Computed values

surface step CH3CH2OH* + Br* → CH3CH2O* + HBr* on the (110) face of molybdenum | rev-vdW-DF2 (remark: this method missed its lab check) | activation barrier from reactants adsorbed at infinite separation: 1.29 eV
cyclo[C(CHC)CHCHCHCHCH](ads) + O(ads) → cyclo[C(CHC)CHCCHCHCH](ads) + OH(ads) on Ru(0001) | rev-vdW-DF2 (remark: this method missed its lab check) | activation barrier from reactants adsorbed at infinite separation: 1.78 eV